DFT results

Crystal	Symmetry	System	Functional	Remark	Surface energy per unit area [J/m2]
RhNiCu4	P4/mmm	(110) surface, 3.6 Å film	DFT (LDA)	-	2.62
trigonal Be2LiNaP2	#164	(11-20)-oriented surface, 5.5 Å film	PBEsol+D3(BJ)	doubtful: it includes the strain energy of another functional's geometry	1.38
hexagonal B3Ir2	#194	(10-10)-oriented surface, 10.7 Å film	HSE12	doubtful: it includes the strain energy of another functional's geometry	1.80
orthorhombic CaRhZn	#62	(010)-oriented surface, 13.1 Å film	vdW-DF3-opt1	doubtful: it includes the strain energy of another functional's geometry	1.17